Compound  Symmetry  System  Theory  Cubic forces at classical thermal displacements percent of harmonic  Four phonon percent of heat carrying phonons scattering  Tunnelling percent of conductivity
Ag2SrBaP2  P-3m1, no. 164  at 300 K  r2SCAN+rVV10  20  12  3
CrScSr3O6  R-3c, no. 167  at 600 K  r2SCAN+U  18  11  22
Sr3AsP  P21/c  at 300 K  r2SCAN+rVV10  18  8  15
wolframite-type gallium niobate  -  at 600 K  r2SCAN  19  9  23
Sc2CuAgO4  P-6m2, no. 187  at 600 K  r2SCAN  25  21  5
CdBeSi2P4  I-4, no. 82  at 300 K  r2SCAN  15  6  0.00
BaYCuCoO5  P4mm  at 300 K  r2SCAN+U  20  7  7
Hg2SnSiP4  I-4  at 600 K  r2SCAN  26  36  11
dizirconium silicide  I4/mcm, no. 140  at 300 K  r2SCAN  11  3  0.00
Y3AgO6  P-1  at 300 K  r2SCAN  15  4  4
Rb2SiAs2  Ibam  at 300 K  r2SCAN+rVV10  21  9  7
zinc-blende ZnPo  -  at 300 K  r2SCAN+rVV10  23  44  1
Cd2As3I  C2/c  at 600 K  r2SCAN+rVV10  25  26  18
Pd3Ca2O8  R-3m, no. 166  at 300 K  r2SCAN  14  3  1
Ta2RuO7F  Cmmm, no. 65  at 300 K  r2SCAN  13  8  4
Bi2K2RbCs3  P3m1, no. 156  at 300 K  r2SCAN+rVV10  26  15  19